| crystal | space group | case | method | remark | calculated bandgap energy [eV] | experiment |
|---|---|---|---|---|---|---|
| YScV2O8 | I-4 | - | MS-PBEl | - | 2.74 | - |
| tetragonal K2H2S | I4/mmm, #139 | - | DSH | - | 5.97 | - |
| VSi4C5 | P3m1 | - | N12-SX | - | 0.00 | - |
| rhombohedral WNb | R3, #146 | - | LAK | - | 0.00 | - |
| trigonal In2AlN3 | P3m1, #156 | - | revM11 | - | 6.78 | - |
| monoclinic CsLiMgS2 | C2/m, #12 | - | HISS | - | 4.78 | - |
| tetragonal LuAuO | P4/nmm, #129 | - | DFT (LDA) | - | 0.00 | - |
| trigonal BaLuO6Br | P312, #149 | - | HSE03 | - | 2.70 | - |
| tetragonal TiV3Ru4 | P4/mmm, #123 | - | DFT-HSE06 | - | 0.00 | - |
| Nb2N | R-3m | - | DFT-HSE06 | - | 0.00 | Nb2N (phase not stated): band gap 0 eV (a metal, no gap) |
| B2NP | P3m1 | +1% biaxial strain in the (10-10) plane | DFT-PBEsol | doubtful: the gap is so narrow that the bands may be crossed or inverted | 0.06 | - |
| rhombohedral Mg4Rh3Ni | R-3m, #166 | - | PBEsol+DMFT | - | 0.00 | - |
| tetragonal ordered Sr0.5Ca0.5HfN2 | P4mm, #99 | - | DFT-HSE06 | - | 2.68 | - |
| Li5TlO4 | P2/m | - | WC | - | 1.70 | - |
| InAlGa2P4 | Amm2 | - | DFT-PBEsol | - | 1.06 | - |
| monoclinic ordered As2Se1.5Te1.5 | Cm, #8 | - | r2SCAN+D3(BJ) | - | 0.51 | As2Se1.5Te1.5 (alloy, amorphous): optical gap 0.94 eV (optical absorption edge) |
| Si2CGe | Fmm2 | - | r2SCAN+D3(BJ) | - | 0.00 | - |
| tetragonal ordered K0.5Na0.5CdBi | P4mm, #99 | - | HISS+SOC | - | 0.00 | - |
| orthorhombic gallium monoxide | Immm, #71 | at p = 2 GPa | DFT-HSE06 | - | 3.22 | - |
| WOF3 | Cmcm | +0.8% biaxial strain in the (100) plane | DFT-HSE06 | - | 0.00 | - |
| SnPbSeTe | Pmn21 | - | PBEsol0 | - | 1.45 | - |
| orthorhombic ordered Sr0.5Ca0.5Al2PtPb | Amm2, #38 | - | HISS | - | 0.00 | - |
| tetragonal tetraiodosilane | I-42m, #121 | - | HSE06+D3 | - | 3.64 | - |
| cubic HfAl7 | Fm-3m, #225 | - | DFT-HSE06 | - | 0.00 | - |